Task: estimate the DFT-r2SCAN result for an In atom (bonded to 6 O; 3.92 Å from the defect) at an O vacancy holding one H (charge -1; as H on metal; the missing O was bonded to 2 In and 1 Zn; nearest metals In at 1.8 Å, In at 1.8 Å, Zn at 2.0 Å, Ga at 3.0 Å and Ga at 3.4 Å) in amorphous InGaZnO4 (cooled at 3 K/ps) (remark: such values missed their lab check, which had only other elements; a learned potential made the glass; metals trap two of the electrons, and in HSE06 such forms are almost never as stable as charge +1; the sign means little, as η is near 1).
Answer: ¹¹⁵In quadrupolar coupling constant C_Q -137 MHz and η<sub>Q</sub> 0.91